Computed values

[DD-PBE0 on HSE06 geometries] wurtzite GaN (space group P63mc), Al on Ga's site next to Mn on Ga's site, charge -1, spin 5/2, about C1 symmetry, nucleus: Ga with 4 N at 1.91 to 1.96 Å, 3.19 Å from the atom with the most spin: e²qQ/h for ⁶⁹Ga = -10.2 MHz, ∫(ρ↑ − ρ↓) dV over the atom's Voronoi cell = 0.007 electrons